We ran RPBE on rescaled r2SCAN geometries on cleavage along a (100) plane doped with V at Ti sites in cubic TiN (Fm-3m) (2.79 V per nm² or 1 per 4 primitive cells of the plane, neutral cell, cut between atomic planes 2.12 Å apart, with Ti and N outermost on both sides) (remark: not checked against measurements) and found that its change in the work of rigid separation from the pure host value, per vanadium atom is 0.11 eV, its σ_max of the rigid traction–separation curve (estimated at the r²SCAN peak position) is 27.6 GPa and its estimated change in peak cohesive stress (σ_max − σ_max,pure)/σ_max,pure at the r2SCAN peak-traction opening is 2.5 %.
When a Ga atom (neighbours O at 1.83, 1.87 and 1.87 Å; H at 1.69 Å; nearest metal Ga at 2.99 Å; 1.69 Å from the defect) at an O vacancy holding one H (charge +1; as H on metal; the missing O was bonded to 3 Ga; nearest metals Ga at 1.7 Å, Ga at 1.9 Å, Ga at 2.8 Å, Ga at 2.9 Å and Ga at 3.2 Å) in amorphous Ga2O3 is calculated with LAK ΔSCF on r2SCAN geometries (remark: not checked against measurements; a learned potential made the glass; without the cell's charged background, about 0.2 eV higher per unit of positive charge), the Ga 2p BE shift vs. mean Ga BE of the defect-free film is 0.23 eV.